DFT results

ZrCrAl$_5$ [P4/mmm]; r2SCAN; avg. Im ε$_{inter}$ for λ from 800 to 2500 nm 20
CrRu3 [P63/mmc]; r2SCAN; avg. Im ε$_{inter}$ for λ from 800 to 2500 nm 54
LaAu$_2$AlSn [P4/nmm]; r2SCAN; avg. Im ε$_{inter}$ for λ from 800 to 2500 nm 25
ErNi2B2C [I4/mmm]; r2SCAN; avg. Im ε$_{inter}$ for λ from 800 to 2500 nm 19
Ru$_3$PtAl$_4$ [Pmmm]; r2SCAN; avg. Im ε$_{inter}$ for λ from 800 to 2500 nm 21
NbSiSb [P4/nmm]; r2SCAN; avg. Im ε$_{inter}$ for λ from 800 to 2500 nm 14
Co2RhGa3 [P4/mmm]; r2SCAN; avg. Im ε$_{inter}$ for λ from 800 to 2500 nm 27
Mg$_2$Ir$_5$B$_2$P [P4/mbm]; r2SCAN; avg. Im ε$_{inter}$ for λ from 800 to 2500 nm 20
ZrCoP [P2$_1$/m]; r2SCAN; avg. Im ε$_{inter}$ for λ from 800 to 2500 nm 28
Mg$_2$Ag$_2$Au$_3$ [C2/m]; r2SCAN; avg. Im ε$_{inter}$ for λ from 800 to 2500 nm 46
LiCaSn [P$\bar{6}$m2]; r2SCAN; avg. Im ε$_{inter}$ for λ from 800 to 2500 nm 7.4
Ti$_6$GaSb$_2$ [P$\bar{6}$2m]; r2SCAN; avg. Im ε$_{inter}$ for λ from 800 to 2500 nm 41
Ti7TaN8 [Fm-3m]; r2SCAN; avg. Im ε$_{inter}$ for λ from 800 to 2500 nm 9.9
Ba$_4$ONF$_2$ [P2/m]; r2SCAN; avg. Im ε$_{inter}$ for λ from 800 to 2500 nm 0.40
Ta$_2$Rh$_2$Au [P4/mbm]; r2SCAN; avg. Im ε$_{inter}$ for λ from 800 to 2500 nm 37
CaMg$_3$Rh$_4$ [P4/mmm]; r2SCAN; avg. Im ε$_{inter}$ for λ from 800 to 2500 nm 26
Sr$_3$Rh$_2$ [Cmmm]; r2SCAN; avg. Im ε$_{inter}$ for λ from 800 to 2500 nm 19
Ru2MoGa [P4/mmm]; r2SCAN; avg. Im ε$_{inter}$ for λ from 800 to 2500 nm 21
ScMg$_4$ [I4/m]; r2SCAN; avg. Im ε$_{inter}$ for λ from 800 to 2500 nm 48
SrAuAs2 [Cmcm]; r2SCAN; avg. Im ε$_{inter}$ for λ from 800 to 2500 nm 9.4
Ba$_3$RhIn [C2/m]; r2SCAN; avg. Im ε$_{inter}$ for λ from 800 to 2500 nm 23
LaNiSiH [P4/nmm]; r2SCAN; avg. Im ε$_{inter}$ for λ from 800 to 2500 nm 14
Ag$_5$Au$_2$Al [Pbam]; r2SCAN; avg. Im ε$_{inter}$ for λ from 800 to 2500 nm 35
Zr$_2$PTe$_2$ [R$\bar{3}$m]; r²SCAN+rVV10; avg. Im ε$_{inter}$ for λ from 800 to 2500 nm 10